DFT results

crystal, space group, method, result, lab value
γ-LiBO2, -, PBE, density 2.82 g/cm3; energy relative to competing phases 9 meV/atom; cohesive energy (E_coh) 5.90 eV per atom, "LiBO2 (phase not stated): density 2.18 g/cm³ (298 K, monoclinic)"
CaGe2F6, "Fdd2, orthorhombic", PBE, heat of formation -2.72 eV per atom, -